{"formula": "LaSc2Si", "sg": "Cmcm", "xc": "r²SCAN", "volume [Å³ per atom]": 25}
{"formula": "cubic perovskite SrNbO3", "sg": "Pm-3m", "xc": "LDA", "remark": "doubtful: it includes the strain energy of another functional's geometry", "formation energy [eV per atom]": -3.2}
{"formula": "orthorhombic ordered Sr0.5Ca0.5Ir", "sg": "Pmc21, no. 26", "xc": "r²SCAN", "density [g/cm³]": 8.074, "mean distance to the nearest neighbour [Å]": 2.685, "lattice constant a [Å]": 4.521, "lattice constant b [Å]": 5.543, "lattice constant c [Å]": 8.406, "mean distance from Ca to its 13 nearest neighbours [Å]": 3.500}
{"formula": "L10 NiFe", "sg": "P4/mmm, no. 123", "xc": "HSE06", "density of states within about 0.4 eV of the Fermi level [states/eV per atom]": 0.520, "spin polarisation near the Fermi level [%]": -63.23, "largest spin moment on one atom [μB]": 3.257, "experimental value": "Fe0.5Ni0.5 (alloy, Fm-3m): ordered moment 2.6 μB (for Fe, neutron diffraction and magnetometry)"}